Simulation summary

When the He + Sn system (two neutral atoms in free space) (lowest electronic state found, classical scattering by the repulsive part of the potential, Sn striking He at rest, by laboratory energy) is calculated with scalar-relativistic r2SCAN (remark: not checked against measurements), the nuclear stopping cross-section ε_n at an incident energy of 3066 eV is 345 eV Å², the nuclear stopping cross-section ε_n at an incident energy of 9197 eV is 508 eV Å², the nuclear stopping cross-section ε_n at an incident energy of 30658 eV is 692 eV Å² and the nuclear stopping cross-section ε_n at an incident energy of 91975 eV is 768 eV Å². When the reaction Ru(tmm)(CO)3 → Ru(tmm)(CO)2* + CO (Ru(tmm)(CO)3 = tricarbonyl(trimethylenemethane)ruthenium) at a full inhibitor layer of ethanol (bound by EtOH + OH* → C2H5O* + H2O; 5.4 per nm²), less one molecule per cell, on OH-terminated amorphous Al2O3 (7.2 OH nm⁻²) (1.11 nm² cell, gas at 10 Pa) is calculated with transition-state theory on HSE06-D3(BJ)//r2SCAN+rVV10 (remark: not checked against measurements; a product has no bond to the surface, and might desorb; no saddle was found; one patch of a glass that a learned potential made; the products lie above the transition state; the slab has a lower form; with estimated vibrations), the log10 of net reaction events per site per second at 150 °C, disregarding competing reactions is -22.4, the log10 of net reaction events per site per second at 250 °C, disregarding competing reactions is -18.0 and the log10 of net reaction events per site per second at 350 °C, disregarding competing reactions is -14.9.